DFT results

Si: the Si(001) surface with 1 Al and 2 O added, structure 3c1be5
functional: PBEsol
energy relative to the initial configuration: 0.16 eV